## Y₆Rh₂Te₃S [C2/m, monoclinic]
r²SCAN+rVV10 results
imaginary dielectric function ε2 (interband only) at 3 eV: 10
imaginary dielectric function ε2 (interband only) at 5 eV: 11

## La₂Pd₄Ga₃Al [P4̄m2, tetragonal]
r²SCAN results
imaginary dielectric function ε2 (interband only) at 0.5 eV: 99
imaginary dielectric function ε2 (interband only) at 0.75 eV: 52
imaginary dielectric function ε2 (interband only) at 1 eV: 35
imaginary dielectric function ε2 (interband only) at 1.25 eV: 23
imaginary dielectric function ε2 (interband only) at 1.5 eV: 17
imaginary dielectric function ε2 (interband only) at 2 eV: 13

## BaSrPtZn [R3m, rhombohedral]
r²SCAN+rVV10 results
imaginary dielectric function ε2 (interband only) at 0.5 eV: 79
imaginary dielectric function ε2 (interband only) at 0.75 eV: 51
imaginary dielectric function ε2 (interband only) at 1 eV: 24
imaginary dielectric function ε2 (interband only) at 1.25 eV: 15
imaginary dielectric function ε2 (interband only) at 1.5 eV: 14
imaginary dielectric function ε2 (interband only) at 2 eV: 8.4

## Hf₃Co₂Ru [P4/mmm, tetragonal]
r²SCAN results
imaginary dielectric function ε2 (interband only) at 0.5 eV: 47
imaginary dielectric function ε2 (interband only) at 0.75 eV: 24
imaginary dielectric function ε2 (interband only) at 1 eV: 17
imaginary dielectric function ε2 (interband only) at 1.25 eV: 15
imaginary dielectric function ε2 (interband only) at 1.5 eV: 16
imaginary dielectric function ε2 (interband only) at 2 eV: 16

## Y₃Te₄ [I4/mmm, tetragonal]
r²SCAN+rVV10 results
imaginary dielectric function ε2 (interband only) at 0.5 eV: 0.47
imaginary dielectric function ε2 (interband only) at 0.75 eV: 0.17
imaginary dielectric function ε2 (interband only) at 1 eV: 0.12
imaginary dielectric function ε2 (interband only) at 1.25 eV: 0.25
imaginary dielectric function ε2 (interband only) at 1.5 eV: 1.5
imaginary dielectric function ε2 (interband only) at 2 eV: 5.7

## Zr₂MnRu [P4/mmm, tetragonal]
r²SCAN results
imaginary dielectric function ε2 (interband only) at 3 eV: 16
imaginary dielectric function ε2 (interband only) at 5 eV: 11

## Fe₂Ge [I4/mmm, tetragonal]
r²SCAN results
imaginary dielectric function ε2 (interband only) at 0.5 eV: 33
imaginary dielectric function ε2 (interband only) at 0.75 eV: 41
imaginary dielectric function ε2 (interband only) at 1 eV: 27
imaginary dielectric function ε2 (interband only) at 1.25 eV: 26
imaginary dielectric function ε2 (interband only) at 1.5 eV: 21
imaginary dielectric function ε2 (interband only) at 2 eV: 16

## ScAu2Zn2Ga2 [R-3m]
r²SCAN results
imaginary dielectric function ε2 (interband only) at 0.5 eV: 65
imaginary dielectric function ε2 (interband only) at 0.75 eV: 46
imaginary dielectric function ε2 (interband only) at 1 eV: 25
imaginary dielectric function ε2 (interband only) at 1.25 eV: 19
imaginary dielectric function ε2 (interband only) at 1.5 eV: 22
imaginary dielectric function ε2 (interband only) at 2 eV: 16

## Ba2PdAu [P4/mmm]
r²SCAN results
imaginary dielectric function ε2 (interband only) at 0.5 eV: 28
imaginary dielectric function ε2 (interband only) at 0.75 eV: 10
imaginary dielectric function ε2 (interband only) at 1 eV: 3.1
imaginary dielectric function ε2 (interband only) at 1.25 eV: 4.0
imaginary dielectric function ε2 (interband only) at 1.5 eV: 8.5
imaginary dielectric function ε2 (interband only) at 2 eV: 15

## Ba₃Au₂In₉ [Immm, orthorhombic]
r²SCAN results
imaginary dielectric function ε2 (interband only) at 0.5 eV: 77
imaginary dielectric function ε2 (interband only) at 0.75 eV: 60
imaginary dielectric function ε2 (interband only) at 1 eV: 40
imaginary dielectric function ε2 (interband only) at 1.25 eV: 33
imaginary dielectric function ε2 (interband only) at 1.5 eV: 26
imaginary dielectric function ε2 (interband only) at 2 eV: 24

## Ca₃Au₈Sn [R3m, rhombohedral]
r²SCAN results
imaginary dielectric function ε2 (interband only) at 3 eV: 8.9
imaginary dielectric function ε2 (interband only) at 5 eV: 5.1

## ScPt₄In₃ [I4/mmm, tetragonal]
r²SCAN results
imaginary dielectric function ε2 (interband only) at 3 eV: 9.4
imaginary dielectric function ε2 (interband only) at 5 eV: 9.0

## SrSn2P2 [R-3m]
r²SCAN+rVV10 results
imaginary dielectric function ε2 (interband only) at 3 eV: 21
imaginary dielectric function ε2 (interband only) at 5 eV: 10

## HfRuRhGa [F4̄3m, cubic]
r²SCAN results
imaginary dielectric function ε2 (interband only) at 3 eV: 13
imaginary dielectric function ε2 (interband only) at 5 eV: 19

## Zr8O3N [C2/m]
r²SCAN results
imaginary dielectric function ε2 (interband only) at 0.5 eV: 47
imaginary dielectric function ε2 (interband only) at 0.75 eV: 31
imaginary dielectric function ε2 (interband only) at 1 eV: 25
imaginary dielectric function ε2 (interband only) at 1.25 eV: 26
imaginary dielectric function ε2 (interband only) at 1.5 eV: 25
imaginary dielectric function ε2 (interband only) at 2 eV: 17

## FrAmTe2 [R-3m]
r²SCAN+rVV10 results
imaginary dielectric function ε2 (interband only) at 3 eV: 4.2
imaginary dielectric function ε2 (interband only) at 5 eV: 5.6

## CoRuGa₂ [P4/mmm, tetragonal]
r²SCAN results
imaginary dielectric function ε2 (interband only) at 0.5 eV: 44
imaginary dielectric function ε2 (interband only) at 0.75 eV: 33
imaginary dielectric function ε2 (interband only) at 1 eV: 25
imaginary dielectric function ε2 (interband only) at 1.25 eV: 25
imaginary dielectric function ε2 (interband only) at 1.5 eV: 19
imaginary dielectric function ε2 (interband only) at 2 eV: 15

## In₃BiTe [P2₁/m, monoclinic]
r²SCAN+rVV10 results
imaginary dielectric function ε2 (interband only) at 0.5 eV: 13
imaginary dielectric function ε2 (interband only) at 0.75 eV: 17
imaginary dielectric function ε2 (interband only) at 1 eV: 27
imaginary dielectric function ε2 (interband only) at 1.25 eV: 46
imaginary dielectric function ε2 (interband only) at 1.5 eV: 45
imaginary dielectric function ε2 (interband only) at 2 eV: 30

## AgAu5Zn6 [Immm]
r²SCAN results
imaginary dielectric function ε2 (interband only) at 0.5 eV: 68
imaginary dielectric function ε2 (interband only) at 0.75 eV: 26
imaginary dielectric function ε2 (interband only) at 1 eV: 11
imaginary dielectric function ε2 (interband only) at 1.25 eV: 6.1
imaginary dielectric function ε2 (interband only) at 1.5 eV: 4.5
imaginary dielectric function ε2 (interband only) at 2 eV: 10

## LaMg₂PtSn [I4mm, tetragonal]
r²SCAN results
imaginary dielectric function ε2 (interband only) at 3 eV: 8.4
imaginary dielectric function ε2 (interband only) at 5 eV: 7.1

## ScNiGa2 [Cmcm]
r²SCAN results
imaginary dielectric function ε2 (interband only) at 3 eV: 13
imaginary dielectric function ε2 (interband only) at 5 eV: 9.3

## Y₆PS₅ [C2/m, monoclinic]
r²SCAN results
imaginary dielectric function ε2 (interband only) at 3 eV: 1.2
imaginary dielectric function ε2 (interband only) at 5 eV: 4.8

## Y₂Pd₄AlSn₃ [P4̄m2, tetragonal]
r²SCAN results
imaginary dielectric function ε2 (interband only) at 3 eV: 8.4
imaginary dielectric function ε2 (interband only) at 5 eV: 6.2

## Au2AgSn [Fm-3m]
r²SCAN results
imaginary dielectric function ε2 (interband only) at 3 eV: 11
imaginary dielectric function ε2 (interband only) at 5 eV: 4.4